Simulation summary

amorphous SiO<sub>2</sub> with 4.1 OH/nm², reaction O-H* + HfCl4 → O-HfCl3* + HCl at a full inhibitor layer of benzotriazole (bound by benzotriazole + OH* → C6H4N3* + H2O; 2.1 per nm²), 1.45 nm² supercell, gas pressure 10 Pa
functional: transition-state theory on r2SCAN+rVV10
remark: not checked against measurements; one patch of a glass that a learned potential made; the slab has a lower form; with estimated vibrations
log10 of the net rate per site in s⁻¹ at 150 °C, for this reaction in the absence of competing ones: 2.5
log10 of the net rate per site in s⁻¹ at 250 °C, for this reaction in the absence of competing ones: 2.4
log10 of the net rate per site in s⁻¹ at 350 °C, for this reaction in the absence of competing ones: 2.1